DFT results

We ran HSE06-D3(BJ)//r2SCAN+rVV10 on the reaction C2H5* + H* → C2H6(g) (recombinative desorption) at two bonded surface atoms (Ga-C2H5 and N-H) on GaN (112̄0) surface, otherwise clean (cell cross-section 1.14 nm² parallel to the surface) (remark: not checked against measurements) and found that its reaction energy to the separated products is 1.02 eV, its ΔEr to the adsorbed product state, prior to desorption is 0.60 eV and its desorption energy E_des (gaseous product) is 0.42 eV.
We ran transition-state theory on optB88-vdW//r2SCAN+rVV10 on the reaction Ge-H* + GeH4 → Ge-GeH3* + H2 on H-terminated Ge(100)-(2×1), one H per surface dimer atom (supercell area 1.28 nm², p_gas = 10 Pa) (remark: r2SCAN+rVV10 missed its lab check on sticking probabilities; other bonds change too) and found that its log10(r_net / s⁻¹) per site at 150 °C, competing reactions neglected is -13.8, its log10(r_net / s⁻¹) per site at 250 °C, competing reactions neglected is -10.8, its log10(r_net / s⁻¹) per site at 350 °C, competing reactions neglected is -8.7 and its log10(r_net / s⁻¹) per site at 450 °C, competing reactions neglected is -7.1.
When the reaction O-H* + HfCl4 → O-HfCl3* + HCl at a full inhibitor layer of trimethoxy(propyl)silane (bound by Si(nPr)(OMe)3 + H* → SiC5H13O2* + CH4O; 2.3 per nm²), less one molecule per cell, on hydroxylated monoclinic ZrO₂(1̄11) facet bearing 4.5 bridging OH groups per square nanometer (supercell area 1.33 nm², p_gas = 10 Pa) is calculated with transition-state theory on HSE06-D3(BJ)//r2SCAN+rVV10 (remark: not checked against measurements; no saddle was found; the products lie above the transition state; with estimated vibrations), the log10 of the fraction of impinging molecules that react at 250 °C is 0.0.
We ran HSE06 on a vacancy of Ge in zinc-blende SiGe (F-43m) (an ordered alloy, charge -3, spin 1/2, about C2v symmetry, nucleus: Ge with 4 Si at 2.40 to 2.43 Å, 6.51 Å from the atom with the most spin, mean of 2 alike) (remark: a lower, rearranged state exists; the state is in doubt; the isotropic part lacks core polarization) and found that its germanium-73 hyperfine tensor eigenvalue closest to zero is -3.94 MHz, its intermediate-magnitude principal value of the ⁷³Ge hyperfine tensor is -4.09 MHz and its principal component of A(⁷³Ge) with the largest absolute value is -6.85 MHz.
When adsorbed Al(C₂H₅) on Al/Ir-terminated IrAl(110) is calculated with r2SCAN+rVV10//rev-vdW-DF2 (remark: the same calculation in rev-vdW-DF2 missed its lab check), the E_f [reference phases: Al(s), CH₄(g), H₂(g)] is -0.59 eV.
When the reaction Si-O + NH3 → Si-NH2 + H-O of one molecule with one Si-O bond in amorphous SiO2 (at one 1.63 Å bond picked as typical, with the attacked Si bonded to 4 O, and the leaving O to 2 Si at an angle of 126° to the bond, with the molecule beside it, before it reacts) is calculated with r2SCAN+rVV10 (remark: a learned potential made the glass; other bonds change too), the distance between the attacked Si and the leaving O is 1.63 angstrom, the distance between the attacked Si and the N of the molecule is 3.70 angstrom, the d(N_molecule–H_transferred) is 1.01 angstrom and the separation between the departing oxygen and the hydrogen being transferred is 2.10 angstrom.
We ran harmonic transition-state theory on RPBE//rev-vdW-DF2 on the reaction HCl* → Cl* + H* on Mo(110) precovered with 8.9 Cl per nm² (1.12 nm² cell) (remark: the layer rearranges into a higher form than its reference, and a lower one may exist; the barrier may be too high, as the path starts above the reactants' lowest state) and found that its log10 of the reverse rate constant in s⁻¹ at 300 °C, per site at unit coverages is 5.5.
We ran rev-vdW-DF2//r2SCAN+rVV10 on WCl5 adsorbed on a full inhibitor layer of (dimethylamino)trimethylsilane (bound by SiMe3(NMe2) + H* → SiC3H9* + C2H7N; 2.7 per nm²) on amorphous Al₂O₃ surface bearing 7.2 OH groups per nm² (cell footprint 1.11 nm²) (remark: not checked against measurements; one patch of a glass that a learned potential made; the slab has a lower form) and found that its ΔE_ads for the molecularly adsorbed state (negative = stable) is -0.57 eV.
When the manganese interstitial in sinoite (Si₂ON₂) is calculated with HSE06 (remark: a lower state may be missing; this method missed its lab check on levels), the ZPL energy for hole capture by the +1 charge state is 3.53 eV, the lattice relaxation energy for hole capture by the +1 charge state is 0.89 eV, the mean phonon energy Eph for capture of a hole by the +1 charge state is 75 meV, the classical barrier for nonradiative hole capture in charge state +1 is 1.95 eV, the PL peak position for radiative hole capture by the +1 charge state is 2.63 eV and the emission FWHM at room temperature for hole capture in charge state +1 is 0.64 eV.
We ran ωB97M-V/C-PCM//B3LYP-D4 with no outer waters and a literature proton hydration energy on the aqueous half-reaction [TiO(H2O)5]²⁺ + e⁻ ⇌ [Ti(OH)2(H2O)4]⁺ (remark: the same calculation in ωB97M-V/SMD missed its lab check) and found that its standard electrode potential vs SHE is 0.57 V.
We ran scalar-relativistic ωB97M-V on an isolated pair of neutral O and Rh atoms (lowest electronic state found, relative to the separate atoms) (remark: not checked against measurements) and found that its two-body interaction energy at 0.15 Å separation is 11751.7 eV, its two-body interaction energy at 0.2 Å separation is 6863.9 eV, its two-body interaction energy at 0.25 Å separation is 4276.3 eV, its two-body interaction energy at 0.3 Å separation is 2783.8 eV, its two-body interaction energy at 0.35 Å separation is 1893.2 eV and its two-body interaction energy at 0.4 Å separation is 1340.4 eV.
When the reaction [C6H6N]* + Hf(MeCp)2Me(OMe) → Me* + [C6H6N]Hf(MeCp)2(OMe) (Hf(MeCp)2Me(OMe) = methoxo(methyl)bis(methylcyclopentadienyl)hafnium) at a full inhibitor layer of aniline (bound by aniline + OH* → C6H6N* + H2O; 4.2 per nm²) on amorphous HfO₂ surface bearing 6.7 OH groups per nm² (supercell area 1.19 nm², p_gas = 10 Pa) is calculated with transition-state theory on ωB97M-V//r2SCAN+rVV10 (remark: not checked against measurements; a higher saddle may lie on the way; from a constrained structure, not a true saddle; one patch of a glass that a learned potential made; with estimated vibrations), the activation energy of the reaction from the adsorbed state, from the local Arrhenius slope at 250 °C is 2.50 eV, the log k (base 10, k in s⁻¹) for the surface reaction from the adsorbed state at 250 °C is -13.2, the log10 of the back-reaction rate constant in s⁻¹ at 250 °C is -8.9 and the log10 of the fraction of impinging molecules that react at 250 °C is -24.0.
When an Al atom (bonded to 4 O at 1.69 to 1.83 Å; 5.2 Å into the amorphous Al2O3 from the interface) in a stack of a-HfO₂-coated a-Al₂O₃ is calculated with r2SCAN ΔSCF on HSE06 geometries (remark: atoms' shifts narrowly missed their lab check; one small model of the interface; the frozen core made Al's shifts 12% off in test molecules), the Al 2p binding energy shift relative to the average inside the amorphous Al₂O₃ is 0.24 eV.
We ran r2SCAN on a Ga atom (bonded to 4 O; 3.66 Å from the defect) at an O vacancy (charge +2; the missing O was bonded to 1 In and 2 Ga; nearest metals Ga at 2.6 Å, In at 2.7 Å, Ga at 3.1 Å, Ga at 3.3 Å and Zn at 3.4 Å) in amorphous 1:4:1 indium-gallium-zinc oxide (remark: such values missed their lab check; a learned potential made the glass; includes a lasting rearrangement of the glass) and found that its C_Q(⁷¹Ga) is 20.8 MHz and its electric-field-gradient (EFG) asymmetry η is 0.45.
We ran ωB97M-V//ωB97X-D3(BJ) on gaseous SiH2(OAc) (name: (acetato)dihydridosilicon) (remark: not checked against measurements) and found that its EA (adiabatic) is 1.79 eV.
When N at the asymmetric 70° grain boundary (10 -6 -4 1)/(8 -6 -2 -9) in hcp Ru (lowest arrangement found, 7.94 solute atoms per nm²) is calculated with r2SCAN + Landauer transport (remark: this method missed its lab check on pure metals' clean boundaries; the solute changed the boundary's structure; a lower structure may exist), the segregation-induced change in GB specific resistance is 0.104 fΩ m², the AR is 0.864 fΩ m², the mean probability of electron backscattering into the (10 6̄ 4̄ 1) grain for incidence from that grain is 55.0 %, the mean probability of electron backscattering into the (8 6̄ 2̄ 9̄) grain for incidence from that grain is 60.4 % and the Landauer–Büttiker conductance per unit area is 0.6678 ×10¹⁵ S/m².